Computed values

When benzaldehyde adsorbed on amorphous HfO2 with 6.7 OH per nm² (coverage 0.84 per nm², intact) is calculated with r²SCAN+rVV10 (remark: not checked against measurements; one small patch, and a learned potential made the glass), the adsorption energy E_ads (negative = exothermic) is -1.41 eV. We ran ωB97X-D3(BJ) on gaseous BCpCl2⁻ (doublet, anion of: dichloro(cyclopentadienyl)borane) and found that its largest Cl–B–Cg angle (Cg = Cp ring centroid) is 147 degrees. When the reaction H* + H* → H2(g) (recombinative desorption) at the two atoms of one dimer (Ge-H and Ge-H) on Si(001)-(2×1) with no spectator adsorbates around the reaction site (2.36 nm² cell) is calculated with rev-vdW-DF2//r²SCAN+rVV10 (remark: r2SCAN+rVV10 missed its lab check on barriers; a higher saddle may lie on the way; other bonds change too; the surface rearranged as it relaxed), the activation energy Ea is 1.79 eV and the energy barrier of the reverse surface reaction, from adsorbed products is 0.90 eV. We ran optB88-vdW on rev-vdW-DF2 geometries on an ordered monolayer of the alcohol C4H10O (R-OH → RO* + ½ H2, R = butyl) on pristine Co(0001) (5.44 molecules per nm², 2 per cell) (remark: not checked against measurements; uncertain by about 0.2 μB) and found that its spin moment of the ferromagnetic slab after coating minus that before is 0.0 μB per molecule. When the reaction Si-N + H2O → Si-OH + H-N of one molecule with one Si-N bond in amorphous Si52N56H16 (a model of Si-rich SiN:H at 13 at.% H concentration) (at one 1.81 Å bond picked for a low product, with the attacked Si bonded to 1 H, 2 N and 1 Si, and the leaving N to 3 Si at angles of 107° and 133° to the bond) is calculated with r²SCAN on r²SCAN+rVV10 geometries (remark: the same calculation in r2SCAN+rVV10 missed its lab check on reaction energies; the glass is a bond-switching model; includes a lasting rearrangement of the glass), the energy of the product minus that of the free molecule plus the empty glass is -1.06 eV. When wurtzite Al0.67Sc0.33N with Ca on 2.08% of the cation sites and O on 2.08% of the anion sites (stress-free, one quasi-random Al31Sc16CaN47O cell, lowest unconstrained path found for polarization reversal in 48 formula units) is calculated with r²SCAN+rVV10, the average volume per cation in the transition-state structure is 23.48 Å³, the axial ratio c/a at the transition state is 1.513 and the theoretical band gap Eg (at the transition state) is 3.28 eV. When the reaction CH3CH(CH3)O* → CH3C(CH3)O* + H* on Ru(0001) is calculated with rev-vdW-DF2, the C-H bond length in the transition state (breaking bond) is 1.60 Å, the transition-state imaginary-mode wavenumber with immobile slab atoms, sign dropped is 792 cm-1, the net charge on the adsorbate at the saddle point (Bader partitioning) is -0.49 e and the ΔE_ZPE‡ for the forward reaction is -0.20 eV. When the product complex of the gas-phase ligand exchange Pt(acac)2 + AlCl3 → Pt(acac)Cl + Al(acac)Cl2 (singlet; acac: acetylacetonate) is calculated with ωB97X-D3(BJ), the S_rel (298 K, 1 bar, separated reactants as zero) is -157.2 J/(mol K), the Pt–Cl distance for the extra bond between the two reactants is 2.30 Å, the Pt–Cl Mayer BO (additional inter-reactant bond) is 0.61 and the q_Hirshfeld (first reactant fragment) is 0.12 e. When dissociative electron attachment to gas-phase RuClBr yielding Cl⁻ and RuBr is calculated with B2GP-PLYP-D3(BJ)//ωB97X-D3(BJ) (remark: not checked against measurements), the thermodynamic threshold (T = 0 K) is 0.31 eV. When an isolated neutral P–Ar atom pair (lowest electronic state found, head-on collision, by centre-of-mass energy) is calculated with scalar-relativistic Hartree-Fock (remark: not checked against measurements), the r_min at 1000 eV is 0.4346 Å and the r_min at 3000 eV is 0.270 Å. We ran PBEsol ΔSCF on r²SCAN+rVV10 geometries on a Cl atom (bonded to Si of the surface) of reacted ClF3 (split into Cl (on Si) and 3 × F (on Si)) on NH2- and H-passivated Si(100)-2×1 (one of each per dimer, NH2 lining one side of the row and H the other) (coverage 0.85 per nm²) (remark: not checked against measurements; other products may be lower) and found that its XPS chemical shift of Cl 2p3/2 vs. Cl bonded to 3 F in ClF3(g) is -8.50 eV. We ran r²SCAN+rVV10 on polar orthorhombic ZrO2 (space group Pca2_1) with 6.25% of the cations replaced by Sc and 3.12% of the anions replaced by F (stress-free, one quasi-random Zr30Sc2O62F2 cell) and found that its average clamped static dielectric constant is 24.2, its κ along the long axis a (static, fixed strain) is 20.8, its static dielectric tensor component ε22 at constant strain is 25.6 and its static dielectric constant along the polar c axis at fixed strain is 26.1.